With r²SCAN, we obtain for monoclinic Pb₅SnS₂Te₄ (Pm, #6) a lattice constant a of 7.717 Å, a lattice constant b of 4.477 Å and a lattice constant c of 11.10 Å.

With HSE12s+SOC, we obtain for the tetragonal ZrIr₂In(100) surface (I4/mmm, #139) (6.4-Å-thick slab) a work function of 4.15 eV.

Calculations on a Ge dopant on a Nb site in trigonal LiNbO₃ (1 out of 8) with r2SCAN+D3(BJ) yield a net spin moment of the cell of 1 μB and a largest spin moment on one atom of 0.246 μB.

Calculations on rhombohedral Hf₇Nb₁₃MoW₇C₂₁ (R3, #146) with r²SCAN yield a lattice constant a of 8.304 Å and a lattice constant c of 30.54 Å.

With MACE-MPA-0 (machine-learned potential), we obtain for triclinic CsRbCd₂SbAs (P1, #1) a volume of 35.2 Å³/atom.

Calculations on an As dopant on a Co site in trigonal Co₂AlSi₂ (P-3m1, #164) (x_As = 8.33%) with HSE yield a density of states within about 0.4 eV of the Fermi level of 0.167 states/eV per atom.

Calculations on a 2D form of rhombohedral Hf₂TaS₃Se₃ (R3, #146) (1L) with HSEsol+SOC yield a theoretical band gap of 0.00 eV.

With r²SCAN, we obtain for a neutral H interstitial defect in tetragonal Fe₂TlS₂ (I4/mmm, #139) (25-atom supercell) a largest shift of a host atom of 0.234 Å.

With r²SCAN, we obtain for the C54 TiGe₂(001) surface (Fddd, #70) (10.9-Å-thick slab) a surface energy of 1.65 J/m2.

Calculations on orthorhombic CdTe (Pnma, #62) with r²SCAN yield a theoretical band gap of 1.01 eV. Measurements on CdTe (phase not stated) find a band gap of 1.5 eV (unstressed).

With r2SCAN+SOC, we obtain for the orthorhombic Nb₂W₂Mo(110) surface (Fmm2, #42) (6.5-Å-thick slab) a work function of 3.96 eV.

With GGA-PBEsol, we obtain for a Hg dopant on an In site (site 3 of 4) in monoclinic PtIn₅ (C2/m, #12) (1 out of 20) a lattice constant a of 9.915 Å, a lattice constant b of 9.983 Å, a lattice constant c of 7.437 Å, a mean distance from the doped site to its 9 nearest neighbours of 3.060 Å and a change in volume per atom of -0.169 %.